Compound; Symmetry; Method; Electron effective mass [mₑ]
UBr2Cl2; C2/m, monoclinic; r2SCAN+rVV10; 8.20
Ag2MnF6; P42/mnm; r2SCAN+U; 1.50
CaAsSe3; P1, triclinic; r2SCAN+rVV10; 0.59
zinc triflate; R-3, rhombohedral; r2SCAN+rVV10; 1.60